Computed values

Within GGA-PBEsol, Ag2PbSnS4 in C2/m (uniaxial strain ∥ [100]: +1.6%) is found to have a density of states within about 0.2 eV of the Fermi level of 0.217 states/eV per atom, an energy relative to the unstrained cell of 0.925 meV/atom and a uniaxial stress, positive in tension of 0.956 GPa.

Ga5NSb4 in Imm2 was studied in GGA-PBE, where its density of states within about 0.2 eV of the Fermi level equals 0.097 states/eV per atom.

ordered Zr0.25Hf0.75N in R-3m (keeping the ZrTi3N4 lattice) was studied in GGA-PBE, where its density of states within about 0.2 eV of the Fermi level equals 0.262 states/eV per atom.

An atomically thin sheet of SnCrTe3 (keeping the GeCrTe3 lattice) was studied in GGA-PBEsol, where its density of states within about 0.2 eV of the Fermi level equals 0.222 states/eV per atom, its spin polarisation near the Fermi level equals -40.32 % and its largest spin moment on one atom equals 2.923 μB.

δ-tungsten mononitride was studied in LDA, where its density of states within about 0.2 eV of the Fermi level equals 0.515 states/eV per atom and its mean Fermi velocity equals 7.020 10⁵ m/s.

Within PBE+rVV10L, Ge3C in P2/m is found to have a density of states within about 0.2 eV of the Fermi level of 0.156 states/eV per atom.

Within LDA, AuAl in Pm-3m is found to have a density of states within about 0.2 eV of the Fermi level of 0.349 states/eV per atom, a mean Fermi velocity of 10.62 10⁵ m/s and an energy relative to the Cmmm structure of 24.21 meV/atom.

Fe3Pt in Pm-3m was studied in MS2 (remark: doubtful), where its density of states within about 0.2 eV of the Fermi level equals 1.272 states/eV per atom and its mean Fermi velocity equals 3.564 10⁵ m/s.

Within PBE+D3(BJ), WVAs2Cl2 in P-6m2 (at 6 GPa) is found to have a density of states within about 0.2 eV of the Fermi level of 0.586 states/eV per atom.

Within GGA-PBE, Zr5C2N3 in C2/m (uniaxial strain ∥ [100]: +1.5%) is found to have a density of states within about 0.2 eV of the Fermi level of 0.285 states/eV per atom.

Ta4VC5 in R-3m was studied in r²SCAN, where its density of states within about 0.2 eV of the Fermi level equals 0.380 states/eV per atom.

Within r2SCAN+rVV10, RuIr in P-6m2 (biaxially strained by -3% in the (0001) plane, cell otherwise fixed) is found to have a density of states within about 0.2 eV of the Fermi level of 0.810 states/eV per atom, a mean Fermi velocity of 6.187 10⁵ m/s, an energy relative to the unstrained cell of 77.67 meV/atom and a mean in-plane stress, positive in tension of -32.52 GPa.

Within rev-vdW-DF2, PbSiGe2 in Pmm2 (remark: doubtful) is found to have a density of states within about 0.2 eV of the Fermi level of 0.105 states/eV per atom.

Within LDA, V4CN3 in P3m1 is found to have a density of states within about 0.2 eV of the Fermi level of 0.773 states/eV per atom.

TiNbMoSi6 in P2 ((001) biaxial strain, ε = +2.4%) was studied in r²SCAN, where its density of states within about 0.2 eV of the Fermi level equals 0.305 states/eV per atom.

BaIn2Al2 in Imm2 (+3.6% biaxial strain in the (001) plane, other dimensions held) was studied in GGA-PBEsol, where its density of states within about 0.2 eV of the Fermi level equals 0.327 states/eV per atom, its energy relative to the unstrained cell equals 19.60 meV/atom and its mean in-plane stress, positive in tension equals 3.161 GPa.

rammelsbergite (NiAs2) in Pnnm (+1.6% biaxial strain in the (001) plane) was studied in rev-vdW-DF2, where its density of states within about 0.2 eV of the Fermi level equals 0.428 states/eV per atom, its energy relative to the unstrained cell equals 5.082 meV/atom and its mean in-plane stress, positive in tension equals 2.746 GPa.

Al3Sn in Pm-3n was studied in WC (remark: doubtful), where its density of states within about 0.2 eV of the Fermi level equals 0.592 states/eV per atom.

Within GGA-PBE, Mo3N2 in R-3m is found to have a density of states within about 0.2 eV of the Fermi level of 0.724 states/eV per atom.

Hf3TiN4 in Pm-3m (+3% biaxial strain in the (001) plane, other dimensions held) was studied in r²SCAN, where its density of states within about 0.2 eV of the Fermi level equals 0.405 states/eV per atom, its energy relative to the unstrained cell equals 39.10 meV/atom and its mean in-plane stress, positive in tension equals 17.82 GPa.

Pd3Cu3Sn2 in R-3m was studied in GGA-PBE, where its density of states within about 0.2 eV of the Fermi level equals 0.318 states/eV per atom.

Within LAK, Zr2TiNbN4 in Pmmm is found to have a density of states within about 0.2 eV of the Fermi level of 0.384 states/eV per atom.

Sr2RuNbO6 in I4/m (uniaxial strain ∥ [110]: -1%) was studied in GGA-PBEsol, where its density of states within about 0.2 eV of the Fermi level equals 0.334 states/eV per atom, its spin polarisation near the Fermi level equals -71.86 %, its largest spin moment on one atom equals 0.745 μB, its energy relative to the unstrained cell equals 1.198 meV/atom and its uniaxial stress, positive in tension equals -3.080 GPa.

BaBiS2Br in I4mm was studied in PBE+D3(BJ), where its density of states within about 0.2 eV of the Fermi level equals 0.229 states/eV per atom, its elastic constant C11 equals 53.35 GPa, its elastic constant C12 equals 36.82 GPa, its elastic constant C13 equals 7.57 GPa, its elastic constant C33 equals 33.11 GPa and its elastic constant C44 equals -7.84 GPa.